Simulation summary

fluorinated monoclinic HfO2(-111), with 18.3 F per nm², C atom (bonded to 2 H, N and C; C-N 1.48 Å, C-C 1.52 Å) of intact adsorbed Hf(NEtMe)4, coverage 0.76 per nm²
functional: r²SCAN ΔSCF on r²SCAN+rVV10 geometries
remark: not checked against measurements; the surface is metastable, as it has a lower form; a bond of the surface opens
C 1s binding energy shift relative to C bonded to 2 H, N and C in gas-phase Hf(NEtMe)4: 1.60 eV
initial-state part of the C 1s binding-energy shift relative to C bonded to 2 H, N and C in gaseous Hf(NEtMe)4: 2.40 eV
final-state part of the C 1s CLS vs. C bonded to 2 H, N and C in gas-phase TEMAH: -0.80 eV

PtAl (P213), free-standing 4.88 nm thick (100) film, 40 atomic layers, both faces Al/Pt-terminated and cut 0.92 Å above the next Al/Pt layer, 300 K, current along the more conductive in-plane <100> axis
functional: RPBE on rescaled r²SCAN geometries
remark: not checked against measurements
width-normalised ballistic conductance for a chemical potential shift of -0.2 eV: 20.7 G₀/nm
width-normalised ballistic conductance for a chemical potential shift of -0.1 eV: 15.9 G₀/nm
width-normalised ballistic conductance for a chemical potential shift of +0.1 eV: 10.8 G₀/nm
width-normalised ballistic conductance for a chemical potential shift of +0.2 eV: 11.8 G₀/nm

zinc-blende GaAs (F-43m), Mg on Ga's site next to S on As's site, charge 0, atom: S with 3 Ga at 2.45 Å and 1 Mg at 2.49 Å, part of the defect
functional: r²SCAN ΔSCF
remark: such values missed their lab check, which had only other elements; one k-point can split like atoms by about 0.3 eV
ΔEB(S 2p) relative to S_As (q = +1): -0.37 eV
S 2p BE shift due to initial-state effects, relative to the S-on-As defect at q = +1: -0.56 eV
final-state relaxation contribution to the S 2p BE shift (reference: S on the As sublattice at charge +1): 0.19 eV

rutile TiO2 with 1 Al for Ti and 1 interstitial H in 8 formula units, lowest arrangement found, (101) film clamped to the lattice of MoO2, space group P1
functional: DFT (LDA)
remark: not checked against measurements; for one orientation of the dopants; the film keeps a shear from its dopants' order
εin-plane imposed through the basal lattice constant (tensile strain positive): 6.06 %
c-parameter misfit strain imposed on the film plane (+ tensile, − compressive): -5.34 %

SiO2 film on Si3N4, N atom (bonded to 3 Si at 1.70 to 1.82 Å; 2.8 Å from the defect's centre; 1.6 Å into the amorphous Si3N4 from the interface) at an N dangling bond (backed by two Si) with Se in place of the N (charge +1; spin moment 1 μB; 4.2 Å into the amorphous Si3N4 from the interface) in a stack
functional: HSE06 ΔSCF
remark: atoms' shifts narrowly missed their lab check; one small model of the interface; the mean of any spin-split line
EB(N 1s, with defect) − EB(N 1s, same atom without defect): 0.28 eV

Al3Ir (P6_3/mmc, hexagonal), mode I cleavage on (01-12), Na3As structure, interlayer spacing of 0.89 Å at the cut, mixed Ir/Al termination on both faces
functional: r²SCAN+rVV10 on r²SCAN geometries
remark: not checked against measurements
relaxed work of separation W_sep in the 1×1 surface cell (both surfaces combined): 3.31 J/m²
ideal work of separation W_sep to create two unrelaxed surfaces: 4.02 J/m²
rigid-block cohesive strength estimated at the separation of maximum traction in r2SCAN: 26.9 GPa

activated complex for nitrogen diffusion into the (110) face of NiAl terminated by aluminum and nickel, end states: most stable surface site and most stable subsurface site down to 2.15 Å, moving atom: the most weakly adsorbed of 7 N per cell (10.0 nm⁻²), others remain adsorbed
functional: rev-vdW-DF2
remark: the layer reconstructs the surface, and other reconstructions may be lower
N height above the topmost atoms of the clean surface: -0.96 angstrom
closest nitrogen–nickel contact distance: 1.85 angstrom
closest nitrogen–aluminum contact distance: 1.88 angstrom
distance d_N–N to the nearest neighbouring N of the overlayer: 2.66 angstrom
Bader net atomic charge Q(N): -1.72 e

In-Ga-Zn oxide (amorphous, 3:1:1 metal atomic ratio), O atom (neighbours In at 2.12 Å (which has 4 O), In at 2.13 Å (4 O), In at 2.28 Å (6 O), In at 2.40 Å (6 O); 2.31 Å from the defect) at an O vacancy (charge +2; the missing O was bonded to 2 In and 2 Zn; nearest metals Zn at 2.1 Å, In at 2.2 Å, In at 2.4 Å, Zn at 3.1 Å and In at 3.8 Å)
functional: r²SCAN with half a core hole
remark: such values missed their lab check; a learned potential made the glass
O K-edge XAS onset shift vs. the same atom in the defect-free structure: -0.71 eV
defect-induced shift of the same atom's O K-edge absorption centroid: -0.48 eV

SiC (F-43m), interstitial Na at the Si core of the Lomer edge dislocation, Burgers vector 1/2⟨110⟩, line along ⟨110⟩, glide plane (001), core structure: 5/7 ring, one defect per 12.3 Å of line
functional: HSE06 on r²SCAN geometries
remark: the same calculation in r2SCAN missed its lab check in Si; the crystal between the cell's cores is strongly sheared
binding energy to the dislocation (positive = attractive) at a Fermi level 0.34 eV above the VBM: 4.98 eV
binding energy to the dislocation (positive = attractive) at a Fermi level 2.18 eV above the VBM: 4.98 eV

Ga2O3 with an amorphous structure, O atom (bonded to 3 Ga; 2.83 Å from the defect) at an O vacancy with one H 3.0 Å away (charge -1; as H on metal; the missing O was bonded to 3 Ga; the metals nearest to the vacant site are Ga at 1.5 Å, Ga at 1.8 Å, Ga at 2.3 Å, Ga at 3.2 Å and Ga at 3.5 Å)
functional: DFT-r2SCAN
remark: such values missed their lab check; a learned potential made the glass; metals trap two of the electrons
¹⁷O QCC (C_Q): 6.04 MHz
ηQ: 0.38

HZO (Pc, monoclinic), nearest-neighbor C_O–Al_Hf pair, polar orthorhombic phase, Hf and Zr in alternate (001) planes, charge 0, spin 1/2, on the O site with 2 Hf and 1 Zr at a mean 2.11 Å, about C1 symmetry, nucleus: O with 1 C at 1.47 Å, 1 Hf at 2.11 Å and 2 Zr at 2.25 to 2.78 Å, 1.47 Å from the atom with the most spin
functional: DFT-HSE06
¹⁷O hyperfine coupling (Axx + Ayy + Azz)/3: -5.64 MHz
anisotropic part b of the ¹⁷O hyperfine interaction (A∥ = a_iso + 2b): -10.8 MHz
eQV_zz/h at the ¹⁷O nucleus: -7.25 MHz
quadrupolar asymmetry parameter ηQ: 0.61
integrated spin magnetization in the atom's Voronoi volume: 0.064 electrons
s-orbital spin population in the atom's PAW sphere: 0.001 electrons

the reactant complex of the gas-phase abstraction IrCl3 + SiCl3 → IrCl2 + SiCl4, quartet
functional: PW6B95-D3(BJ)//ωB97X-D3(BJ)
remark: not checked against measurements; a run didn't converge; strong spin-orbit coupling is left out
ΔH_298 with respect to the isolated reactants: -196.6 kJ mol⁻¹